DFT results

C₁₄H₁₂N₂O₄ (P1̄, #2) was studied in r2SCAN+rVV10, where its distance to the next valence band equals 0.08 eV.

La₂CaS₂F₄ (I4/mmm, #139) was studied in r2SCAN, where its distance to the next valence band equals 0.00 eV.

Within r2SCAN+rVV10, ScTm₂K₃Se₆ (C2/m, #12) is found to have a distance to the next valence band of 0.00 eV.

C₁₂H₁₄N₂O₈S₂ (P2₁/c, #14) was studied in r2SCAN+rVV10, where its distance to the next valence band equals 0.00 eV.

YCuTeS (P21/c) was studied in r2SCAN, where its distance to the next valence band equals 0.05 eV.

Within r2SCAN, SnDy₂S₅ (Pbam, #55) is found to have a distance to the next valence band of 0.12 eV.

Within r2SCAN, NaGeO₅As (C2/c, #15) is found to have a distance to the next valence band of 0.07 eV.

Within r2SCAN, TbBi2O4Br (P4/mmm) is found to have a distance to the next valence band of 0.68 eV.

LaBSe₃ (Pna2₁, #33) was studied in r2SCAN, where its distance to the next valence band equals 0.00 eV.

SnZrCd₂O₆ (R3, #146) was studied in r2SCAN, where its distance to the next valence band equals 0.00 eV.

C₁₀H₇ClO (Pna2₁, #33) was studied in r2SCAN+rVV10, where its distance to the next valence band equals 0.00 eV.

Within r2SCAN+rVV10, Ba₃B₂Se₆ (C2/m, #12) is found to have a distance to the next valence band of 0.11 eV.

LiMo2O5(AsO4) (Pmmn) was studied in r2SCAN, where its distance to the next valence band equals 0.00 eV.

C₁₇H₁₄N₂O₄ (P1̄, #2) was studied in r2SCAN+rVV10, where its distance to the next valence band equals 0.06 eV.

ordered Cs₀.₅K₁.₅O (Pn3̄m, #224) was studied in r2SCAN+rVV10, where its distance to the next valence band equals 0.00 eV.

Ga₂ZnSe₂S₂ (P1, #1) was studied in r2SCAN, where its distance to the next valence band equals 0.05 eV.

CsNa5Se3 (Cmcm) was studied in r2SCAN+rVV10, where its distance to the next valence band equals 0.00 eV.

ZrSrO₃ (Cmcm, #63) was studied in r2SCAN, where its distance to the next valence band equals 0.01 eV.

InY₂Rb₃S₆ (C2/m, #12) was studied in r2SCAN+rVV10, where its distance to the next valence band equals 0.00 eV.

TlH₅P₂O₈ (C2/c, #15) was studied in r2SCAN, where its distance to the next valence band equals 0.00 eV.

Within r2SCAN+rVV10, AlCuBr₂Cl₂ (C2, #5) is found to have a distance to the next valence band of 0.00 eV.

SiTe₂ (Ibam, #72) was studied in r2SCAN+rVV10, where its distance to the next valence band equals 0.34 eV.

Cu₂RbBr₂Cl (Cmcm, #63) was studied in r2SCAN+rVV10, where its distance to the next valence band equals 0.00 eV.

K2NaAlAs2 (Ibam) was studied in r2SCAN+rVV10, where its distance to the next valence band equals 0.23 eV.